Calculated properties

| compound | symmetry | case | theory | remark | result |
|---|---|---|---|---|---|
| gaseous SnMe3Br | - | name: bromotrimethyltin | binary-encounter-Bethe (BEB) theory on Hartree-Fock orbitals with an ωB97M-V threshold | not checked against measurements | peak electron-impact TICS 16.9 Å²; position of the maximum in the electron ionisation cross-section 66 eV |
| CH3CHCH2 on Ru(0001) | - | - | optB88-vdW//rev-vdW-DF2 | the same calculation in rev-vdW-DF2 missed its lab check on binding energies | free energy of adsorption with harmonic vibrational contributions at 200 °C and 10 Pa -0.06 eV; free energy of adsorption with harmonic vibrational contributions at 300 °C and 10 Pa 0.21 eV; free energy of adsorption with harmonic vibrational contributions at 400 °C and 10 Pa 0.48 eV |
| aqueous cleavage of the Si-O bond of Si(OH)2-O in the ring Si(OH)2O(SiH2O)3 (a cluster model of SiO2) by acid hydrolysis with H3O⁺ | - | 3 added explicit waters, c(etchant) = 1 mol/L, along the associative path | B3LYP-D4/C-PCM | this method missed its lab check; probably too high, as the hydronium must stay beside the bond | free-energy increase ΔG at 25 °C between the two states identified by ωB97M-V as setting the barrier 96.8 kJ/mol |
| Ni2ScAl | Fm-3m, #225 | r2SCAN lattice parameters and atomic positions | PBEsol + Boltzmann transport with a constant relaxation time | the same calculation in r2SCAN missed its lab check on Hall coefficients for a constant mean free path | low-field Hall coefficient R0 at T = 295 K 0.821 ×10⁻¹⁰ m³/C |
| amorphous organosilica (SiCOH) with a quarter of its siloxane linkages replaced by Si-CH2-Si (represented by Si32C16O48H32) | - | one Ar atom, bottleneck in one cell, ring of 8 Si + 3 C + 5 O, center 1.76 Å from the closest atom of the pristine glass, closest contact d(Ar–H) = 2.32 Å | r2SCAN+rVV10 | the glass is a bond-switching model | length of the activated jump 8.7 Å; largest net host-atom displacement for the hop across the barrier 0.4 Å; Em of that single hop from its higher-energy site (coarser settings) 0.75 eV; single-hop migration barrier from the deeper site (coarser settings) 0.76 eV |
| bare TiN(100) | - | WF6 adsorbed on a full inhibitor layer of butanethiol (bound by BuSH → C4H9S* + ½ H2; 5.6 per nm²), less one molecule per cell,, 1.78 nm² cell | rev-vdW-DF2//r2SCAN+rVV10 | not checked against measurements; it binds more strongly between the inhibitors; the reference layer relaxed to a lower form | adsorption energy for molecular (undissociated) adsorption, negative if favourable -0.48 eV |
| 3C-SiC | F-43m | Sc on C's site, in the growth that favours it most, with chemical potentials relative to the elements of -1.22 eV for Sc and -0.06 eV for C | r2SCAN with HSE06 band edges | not converged with the cell's size; not checked against measurements | formation energy in the +2 charge state with the Fermi level at the valence band maximum 6.38 eV; formation energy in the +1 charge state with the Fermi level at the valence band maximum 7.52 eV; formation energy with the Fermi level at midgap 8.61 eV |
| α-cristobalite SiO2(101) at a hydroxyl coverage of 4.9 nm⁻² (one OH per silanol Si) | - | reaction O-SiH2(NEt2)* + NH2 → O-SiH2(NEtCHMe)* + NH3 (hydrogen abstraction by a radical; following O-H* + SiH2(NEt2)2 → O-SiH2(NEt2)* + HNEt2; the grafted Si is bonded to one O of the surface), computational cell spanning 1.63 nm^2 | r2SCAN+rVV10 | not checked against measurements; no other adsorption site was searched | ΔE_ads of the pre-reaction complex (negative when bound) -0.15 eV |
| P21/c ZrO2 with 3.12% of the cations replaced by Ba, charge-balanced by O vacancies at 1.56% site concentration | - | Zr31BaO63 SQS supercell, one configuration, matched to the polar phase's (001) plane at -3% biaxial strain, own lowest-energy orientation | r2SCAN+rVV10 | - | density 6.097 g/cc; effective frequency of the polar lattice vibrations 365 cm^-1 |
| free-standing (010) slab of polar orthorhombic (Pca21) ZrO2 with 6 cation layers | - | 27 Å² surface cell with 2 O chemisorbed on each side in a peroxide configuration, polar along [001] | PBEsol on r2SCAN+rVV10 geometries | not checked against measurements | E_surf (mean of both faces, relative to the crystal and free O2 at 0 K) 1.75 J/m^2; energy with respect to the bulk monoclinic (P21/c) phase and isolated O2 at 0 K 540.8 meV per cation; bulk energy of the parent phase with respect to monoclinic P21/c bulk 52.3 meV per cation; reaction energy per O added to the bare film as a peroxide from O2 (negative if favourable) 0.036 eV; abs. face-to-face vacuum-level offset 0.02 eV |
| gas-phase reaction BMe2(OEt) → BMe2 + OEt | - | - | a collision-limit estimate on PBE0-D3(BJ) | not checked against measurements | log10 of an upper bound on the high-pressure rate constant in s⁻¹ at 200 °C -39.7; log10 of an upper bound on the high-pressure rate constant in s⁻¹ at 300 °C -29.2; log10 of an upper bound on the high-pressure rate constant in s⁻¹ at 400 °C -21.8 |
| wurtzite-structure AlN containing 12.5 at.% beryllium and 12.5 at.% titanium relative to total cations | - | zero stress, single Al36Be6Ti6N48 SQS, monodomain state | r2SCAN+rVV10 | this method missed its lab check | d33 piezoelectric coefficient 10.7 pm/V; d31 piezoelectric coefficient -3.7 pm/V; d15 piezoelectric coefficient -1.5 pm/V; thin-film piezoelectric coefficient d33,f along c, substrate-clamped 7.51 pm/V |
| LuAlSi | Cmcm, #63 | relaxed using the r2SCAN functional, a the shortest axis and b the longest | r2SCAN with spin–orbit coupling + Boltzmann transport with a constant mean free path | not checked against measurements | transverse ordinary magnetoresistance Δρ/ρ0 (three-axis mean, B × mean free path = 100 T·nm) 1.2 %; transverse ordinary magnetoresistance Δρ/ρ0 (three-axis mean, B × mean free path = 1000 T·nm) 39 %; orbital LMR at B × MFP = 100 T nm (mean of three axes) 0.42 %; orbital LMR at B × MFP = 1000 T nm (mean of three axes) 15 % |
| oxidation by aqueous HO2⁻ of the Si-Si bond at a (100)-like Si(OH)2-Si edge site of the H-terminated Si10 cage model of silicon | - | stepwise oxidation mechanism, 3 additional explicit waters, etchant concentration 1 mol/L | ωB97M-V/C-PCM//B3LYP-D4 | this method missed its lab check; the change with temperature is unreliable | base-10 logarithm of the per-bond Eyring rate in s⁻¹ at 80 °C and an etchant concentration of 1 mol L⁻¹ 7.6 |
| WOBr* → WO* + Br* on W(110) | - | - | optB88-vdW//rev-vdW-DF2 | the same calculation in rev-vdW-DF2 missed its lab check | ETS − EIS, with the adsorbed reactant as initial state 0.56 eV |
| non-crystalline Ga-Zn oxide of metal composition Ga:Zn = 1:5 | - | Zn atom (bonded to 4 O; 3.93 Å from the defect) at an O vacancy holding two H (charge +2; as one H on metal and a hydroxyl; the missing O was bonded to 4 Zn; nearest metals Zn at 2.1 Å, Zn at 2.2 Å, Zn at 2.3 Å, Zn at 2.8 Å and Zn at 3.7 Å) | LAK on r2SCAN geometries | such values missed their lab check; a learned potential made the glass | ⁶⁷Zn NQCC (C_Q) 31.0 MHz |